Simulation summary

A Hf atom (bonded to 5 O at 2.05 to 2.42 Å and 1 Ti at 3.03 Å; 3.8 Å from the defect's centre; 2.7 Å into the orthorhombic Hf0.5Zr0.5O2 from the electrode's outer plane that the polarization points away from) at F on O's site (1.4 Å outside the electrode's outer plane that the polarization points away from) in a stack of o-phase Hf0.5Zr0.5O2 MIM stack with TiN(111) as both electrodes was studied in PBEsol ΔSCF on r2SCAN geometries (remark: atoms' shifts narrowly missed their lab check; one small model of the interface; atoms move off their sites; the stack's own moments are left out; a final state screened by an electron from the metal, up to 1 eV under the poorly screened one; the oxide's binding energies are probably too high), where its Hf 4f binding-energy shift from gaseous HfF4 (Fermi-level reference for the solid, vacuum-level reference for the gas) equals -8.99 eV. Within LAK ΔSCF on r2SCAN geometries, a Hf atom (bonded to 6 O at 2.14 to 2.48 Å and 1 Hf at 3.08 Å; 2.1 Å from the defect's centre; 3.1 Å into the monoclinic HfO2(010) from the electrode's outer plane) at an O vacancy (4.4 Å into the monoclinic HfO2(010) from the electrode's outer plane) in a stack of TiN(001)–monoclinic HfO2(010)–TiN(001) sandwich structure (remark: atoms' shifts narrowly missed their lab check; one small model of the interface; the stack has a lower, rebuilt form; a final state screened by an electron from the metal, up to 1 eV under the poorly screened one; the oxide's binding energies are probably too high) is found to have a Hf 4f binding-energy shift from gaseous HfF4 (Fermi-level reference for the solid, vacuum-level reference for the gas) of -9.12 eV. A Hf atom (bonded to 6 O at 2.03 to 2.29 Å; 2.2 Å from the defect's centre; 3.2 Å into the monoclinic HfO2(010) from the electrode's outer plane) at an O vacancy (4.3 Å into the monoclinic HfO2(010) from the electrode's outer plane) in a stack of metal-insulator-metal stack (monoclinic HfO2(010), Mo(110) electrodes, O excess of 5.6 atoms/nm²) was studied in r2SCAN ΔSCF (remark: atoms' shifts narrowly missed their lab check; one small model of the interface; a lower structure may be missing; the oxide's binding energies are probably too high), where its Hf 4f binding-energy shift from gaseous HfF4 (Fermi-level reference for the solid, vacuum-level reference for the gas) equals -8.91 eV.